Computed values

1. GeSb2Te4 (space group R3m), sheet, 1 layer: HSE (remark: doubtful) valence band maximum below the vacuum level 4.79 eV